First-principles data

crystal, system, theory, remark, result
gas-phase conversion of SiCl₂F₂ to SiClF₃ via protonolysis by HF with release of HCl, -, transition-state theory with Eckart tunneling on PW6B95-D3(BJ)//ωB97X-D3(BJ), the same calculation in ωB97M-V missed its lab check on rates, log₁₀ of the second-order rate constant (cm³ molecule⁻¹ s⁻¹) in the infinite-pressure limit at 100 °C -27.5; log₁₀ of the second-order rate constant (cm³ molecule⁻¹ s⁻¹) in the infinite-pressure limit at 200 °C -24.4; log₁₀ of the second-order rate constant (cm³ molecule⁻¹ s⁻¹) in the infinite-pressure limit at 300 °C -22.4; log₁₀ of the second-order rate constant (cm³ molecule⁻¹ s⁻¹) in the infinite-pressure limit at 400 °C -20.9
the reaction MoH2(EtCp)2* → MoH(EtCp)2* + H* on Mo(110) precovered with 9.1 NH per nm², 1.75 nm² cell, RPBE//rev-vdW-DF2, "the layer has a lower arrangement that the search missed; the barrier may be far too high, as the path may not begin at the reactant's lowest pose", transition-state energy relative to the gas-phase reactant 1.12 eV; difference in gas-referenced transition-state energy between the covered and clean surfaces (covered − clean) 3.08 eV
a-InGaZnO (In:Ga:Zn = 2:3:1), "In atom (bonded to 6 O; 2.40 Å from the defect) at interstitial H (charge -1; as a hydroxyl; nearest metals Ga at 2.1 Å, Ga at 2.3 Å, In at 2.4 Å, Zn at 2.7 Å and Zn at 3.2 Å)", r²SCAN, "such values missed their lab check, which had only other elements; a learned potential made the glass; the structure isn't a minimum in HSE06; metals trap two of the electrons, and in HSE06 such forms are almost never as stable as charge +1", nuclear quadrupole interaction constant C_Q(¹¹⁵In) 239 MHz; electric-field-gradient (EFG) asymmetry η 0.43
clean m-HfO₂(001), "surface Hf atom (bonded to 4 O, and to O and C of the adsorbate; 0.7 Å below the adsorbate-free surface's top heavy atom) beside reacted AlMe2(OiPr) (split into C4H10AlO (on Hf and O) and CH3 (on Hf)), adsorbate coverage of 0.95 per nm²", HSE06 ΔSCF on r2SCAN+rVV10 geometries, "its lab check passed, but had no case like this; the surface is metastable, as it has a lower form; its calibration, in a metal, may not carry over; other products may be lower; less sure for a transition metal in a compound", BE(Hf 4f7/2) relative to E_vac of the surface prior to adsorption (single-line experimental calibration) 22.15 eV
low-cristobalite SiO₂(101) (single-silanol coverage: 4.9 nm⁻²), "band of the Hf-O stretch of O bonded to Hf and La (mixed with the motion of the slab's own bonds; one mode per cell) at the reacting site after the step La-O-H* + Hf(NMe2)4 → La-O-Hf(NMe2)3* + HNMe2 (earlier: LaCp3 binds at O-H and loses Cp as CpH, then H2O replaces the grafted group's Cp with OH, releasing CpH (twice)), cell area 1.6 nm²", PBEsol, "not checked against measurements; another conformer than in r2SCAN+rVV10; other bonds also changed, which the equation doesn't show; the product may have lower forms; less sure, as it couples to atoms that were held; rough, from few k-points", "infrared band strength per cell, summed over the two in-plane axes 46 km/mol"
an O vacancy with added N near the interface of amorphous SiO2 on amorphous InGaZnO4 (model 2), 2.3 Å into the amorphous InGaZnO4 from interface 1, r²SCAN, one site in one model; a metastable level in HSE06; the glass itself may hold the carrier; the defect moves or rebonds away from this site; a nearby site is lower; a lower state of another sort isn't counted; includes a wider rearrangement of the stack; an unsure charge correction; the same calculation in HSE06 missed its lab check, "ε(+5/+4) − E_VBM, a-InGaZnO₄ 1.46 eV"
gas-phase ligand exchange between MoO₂Cl₂ and Ga(CH₃)₃ to form MoO₂(CH₃)Cl and Ga(CH₃)₂Cl, -, PBE0-D3(BJ)//ωB97X-D3(BJ), not checked against measurements, activation enthalpy at 298 K relative to the separated reactants on the singlet surface -4.6 kJ/mol
gas-phase dissociation RhCp(vtms)(CO) → RhCp(CO) + SiMe3(vinyl), vtms: vinyltrimethylsilane, ωB97M-V//ωB97X-D3(BJ), not checked against measurements; a ground state's spin is unsure, 0 K bond dissociation energy 1.97 eV
"hydrogen interstitial defect in a-Ga-Zn-O, Ga/Zn = 5/1", "174-atom cell, configuration 2", HSE06 + transition-state theory with r2SCAN prefactors, "a learned potential made the glass; the activation energy is too high, to judge by measurements", "log10(D [cm²/s]) (q = +1, T = 100 °C) -12.6; log10(D [cm²/s]) (q = +1, T = 200 °C) -10.5; log10(D [cm²/s]) (q = +1, T = 300 °C) -9.1; log10(D [cm²/s]) (q = +1, T = 400 °C) -8.3"
"H transfer from adsorbed CH₃OH to the surface, leaving adsorbed CH₃O, on Rh(211) already bearing 1.7 MeCp ligands per square nanometer", surface cell area 1.78 nm², rev-vdW-DF2, this method missed its lab check on clean surfaces' barriers; the layer has a lower arrangement that the search missed; the clean surface's cell may differ in width, difference in gas-referenced transition-state energy between the covered and clean surfaces (covered − clean) 0.07 eV
bare Ag(111), "ordered monolayer of the thiol C6HF5S (R-SH → RS* + ½ H2, R = pentafluorophenyl), 2.78 molecules per nm², 1 per cell", optB88-vdW on rev-vdW-DF2 geometries, this kind of calculation missed its lab check; without the metal adatoms that real thiolates bind; such changes were mostly too negative; noisy by about 0.05 eV, work function change upon coating 0.81 eV
"Si(100)-(2×1), with one Br on each dimer atom", "etch step (*Si)2SiBr2 + H2O(g) → (*Si)SiBr2(OH) + *SiH (H2O breaking the Si-Si back bond; once the site has reacted with 1 Br2), 1.18 nm² cell", HSE06-D3(BJ)//r2SCAN+rVV10 with a ωB97M-V cluster correction, r2SCAN+rVV10 missed its lab check on barriers; includes the strain of a crowded layer; one ligand starts as a bridge to another atom; other bonds change too, "barrier height ΔE‡ above the adsorbed pre-reaction complex 0.53 eV; E(TS) − E(separated reactants) 0.32 eV; reverse activation barrier 1.94 eV; Ea,overall (largest value of later-state energy minus earlier-state energy) 0.53 eV"